DFT results

divanadium nitride (space group P-31m), diffusion of interstitial aluminum
functional: RPBE on r²SCAN geometries
remark: not checked against measurements
E<sub>m</sub> in the (001) plane: 1.56 eV
E<sub>m</sub> (3D): 1.73 eV
E<sub>sol</sub> of Al at the highest saddle point (μ_Al = E<sub>bulk</sub>): 6.65 eV